hexagonal Y₂NiGe₃ (space group P6/mmm, No. 191), neutral germanium vacancy (VGe), 24-atom cell, from the pure elements | r2SCAN | ΔE_f 1.92 eV
cubic Cs₂NaTlF₆ (space group Fm3̄m, No. 225), neutral native sodium interstitial (Naᵢ), 40-atom cell, from the pure elements | PET-OMat-S (machine-learned potential) | ΔE_f -1.25 eV
tetragonal Ru₂RhAl₃ (space group P4/mmm, No. 123), neutral ruthenium vacancy (VRu), 24-atom cell, from the pure elements | HSE06 (remark: doubtful: it includes the strain energy of another functional's geometry) | ΔE_f 1.60 eV
orthorhombic Sc₄AgAl₃ (space group Pmmm, No. 47), neutral aluminum vacancy (VAl) (site 1 of 2), 32-atom cell, from the pure elements | HSE06 (remark: doubtful: it includes the strain energy of another functional's geometry) | ΔE_f 1.57 eV
tetragonal Ir₂RhGa₄ (space group I4/mmm, No. 139), neutral gallium-on-rhodium antisite (GaRh), 28-atom cell, from the pure elements | r2SCAN | ΔE_f 2.57 eV
tetragonal YbPd₂Si₂ (space group I4/mmm, No. 139), neutral hydrogen interstitial defect (Hᵢ), 25-atom cell, from the pure elements | MS-B86bl (remark: doubtful: it includes the strain energy of another functional's geometry) | ΔE_f 0.49 eV
monoclinic Ru₃Pt₄NiAl₄ (space group Cm, No. 8), neutral aluminum vacancy (VAl) (next to 3 Al, 4 Pt and 3 Ru), 36-atom cell, from the pure elements | rMS-RPBEl (remark: doubtful: it includes the strain energy of another functional's geometry) | ΔE_f 1.48 eV
tetragonal Ag₉In₂Ga (space group P4/mmm, No. 123), neutral helium interstitial defect (Heᵢ), 24-atom cell, from the pure elements | r2SCAN | ΔE_f 2.85 eV
Fe3B7O13Cl (space group R3c), neutral B vacancy (site 3 of 3), 48-atom cell, from the pure elements | r2SCAN+rVV10 | ΔE_f 5.50 eV
monoclinic Ga₃Al₃PAs₅ (space group Pm, No. 6), neutral aluminum vacancy (VAl) (site 1 of 3), 24-atom cell, from the pure elements | LAK (remark: doubtful: it includes the strain energy of another functional's geometry) | ΔE_f 4.05 eV
orthorhombic Nb₂W₂Ge₃Si₅ (space group Pmm2, No. 25), neutral germanium vacancy (VGe) (site 3 of 3), 24-atom cell, from the pure elements | PET-OMat-S (machine-learned potential) | ΔE_f 2.30 eV
triclinic Pb₇STe₆ (space group P1̄, No. 2), neutral lead-on-tellurium antisite (PbTe) (site 2 of 3), 28-atom cell, from the pure elements | rev-vdW-DF2 (remark: doubtful: it includes the strain energy of another functional's geometry) | ΔE_f 2.27 eV